Computed values

Within r2SCAN meta-GGA, the (111) surface plane of NbNi (space group Fd-3m, No. 227) (treated as non-magnetic) is found to have a surface energy of 2.54 J/m².

Within r2SCAN+rVV10, the (110) surface plane of Ba4PdAs2 (space group Cc, No. 9) (remark: may be polar) is found to have a surface energy of 0.77 J/m².

The (0001) surface plane of Sc3MgNbP5 (space group P63mc, No. 186) was studied in r2SCAN meta-GGA, where its surface energy equals 1.18 J/m².

Within r2SCAN+rVV10, the (0001) surface plane of InAl4BiSb4 (space group R3m, No. 160) (remark: may be polar) is found to have a surface energy of 0.64 J/m².

The (01-15) surface of Ca3Sc4O8 (space group R-3m) was studied in r2SCAN meta-GGA, where its surface energy equals 1.02 J/m².

Within DFT-LDA, the (10-10) surface plane of Sc2WOs3 (space group P63/mmc, No. 194) is found to have a surface energy of 2.74 J/m².

The (110) surface plane of Mn5SiB2 (space group I4/mcm, No. 140) was studied in r2SCAN meta-GGA, where its surface energy equals 2.42 J/m².

Within r2SCAN+rVV10, the (010) surface plane of KFeAlH6 (space group C2/m, No. 12) (treated as non-magnetic) is found to have a surface energy of 0.22 J/m².

The (211) surface plane of YMgAu4 (space group F-43m, No. 216) was studied in r2SCAN meta-GGA, where its surface energy equals 0.91 J/m².

The (102) surface plane of MgGa2SnN4 (space group I-42m, No. 121) was studied in r2SCAN meta-GGA, where its surface energy equals 1.88 J/m².

The (101) surface plane of Ba2ZnN2 (space group I4/mmm, No. 139) was studied in r2SCAN meta-GGA, where its surface energy equals 0.59 J/m².

Within r2SCAN+rVV10, the (11-1) surface plane of Cs2ZnSnS4 (space group C2/c, No. 15) is found to have a surface energy of 0.34 J/m².

Within DFT (PBEsol), the (100) surface plane of Ti3Re6Al (space group Amm2, No. 38) is found to have a surface energy of 3.07 J/m².

The (100) surface of LaSiAsP2 (space group Pna21) was studied in r2SCAN meta-GGA, where its surface energy equals 0.65 J/m².

The (101) surface plane of Zn3Sn2P4Te (space group I-4m2, No. 119) was studied in r2SCAN+rVV10 (remark: may be polar), where its surface energy equals 0.92 J/m².

The (201) surface plane of CaIrAl (space group Pnma, No. 62) was studied in r2SCAN meta-GGA, where its surface energy equals 1.19 J/m².